Simulation summary

Q: What does SevenNet-0 (machine-learned potential) give for InGa3As2Sb2 (Cm, monoclinic)?
A: The formation energy is -0.21 eV per atom.

Q: What does WC give for AgGaO2 (P3m1, trigonal)?
A: The formation energy is -0.95 eV per atom.

Task: estimate the DFT (PBEsol) result for CoNiB2 (Amm2).
Answer: formation energy -0.38 eV per atom

Q: What does DFT (PBEsol) give for Ti2SnSiO8 (I-4m2, tetragonal) (remark: doubtful: it includes the strain energy of another functional's geometry)?
A: The formation energy is -2.40 eV per atom.

Task: estimate the DFT (LDA) result for LaRhGe3 (I4mm, tetragonal) (remark: doubtful: it includes the strain energy of another functional's geometry).
Answer: formation energy -0.80 eV per atom

Task: estimate the DFT (PBE) result for Ga4AlAs2PSb2 (Cm, monoclinic).
Answer: formation energy -0.28 eV per atom

Task: estimate the DFT (PBEsol) result for Mg3Cd3Zn6Se8S4 (Cm, monoclinic).
Answer: formation energy -0.80 eV per atom

Task: estimate the rSCAN result for wurtzite AlAs (remark: doubtful: it includes the strain energy of another functional's geometry).
Answer: formation energy -0.64 eV per atom
Experiment gives AlAs (F-43m) a formation enthalpy of -116.3 kJ/mol (298.15 K).